Crystal & Case & Theory & Remark & Result \\
\hline
amorphous SiO2 with 4.1 OH per nm² & band of the Si-O stretch of OH bonded to Si (mixed with the Si-O stretch of O bonded to Hf and Si; the higher in wavenumber of 2 such; one mode per cell) at the reacting site after the step O-H* + O-HfCl3* → (O)2HfCl2* + HCl (earlier: HfCl4 binds at O-H and loses Cl as HCl), 1.5 nm² cell & r²SCAN+rVV10 & one small patch, and a learned potential made the glass; the product may have lower forms & average length of the stretching bonds 1.606 Å; bond-projected interatomic force constant in Cartesian coordinates 29.6 eV/Å²; relative weight of the specified vibration in the band 44 % \\
NH$_{2}$/NH-terminated β-Si$_{3}$N$_{4}$(0001) (6.0 NH$_{2}$ nm⁻², 6.0 NH nm⁻²) & band of the Si-N stretch of NH2 bonded to Hf and Si (the lower in wavenumber of 2 such; one mode per cell) at the reacting site after the step N-H* + N-Hf(NH2)3* → (N)2Hf(NH2)2* + NH3 (earlier: HfCl4 binds at N-H and loses Cl as HCl, then NH3 replaces the grafted group's Cl with NH2, releasing HCl (three times)), 1.5 nm² cell & r²SCAN+rVV10 & the product may have lower forms & average length of the stretching bonds 1.781 Å; bond-projected interatomic force constant in Cartesian coordinates 14.6 eV/Å²; relative weight of the specified vibration in the band 67 % \\
Si(100)-(2×1), with one NH2 and one H on each dimer, and every NH2 on the same side of the row & band of the Si-N stretch of NH2 bonded to Si (4 modes per cell) at the reacting site before the step N-H* + MoO2Cl2 → N-MoO2Cl* + HCl, 1.2 nm² cell & rev-vdW-DF2 & - & average length of the stretching bonds 1.758 Å \\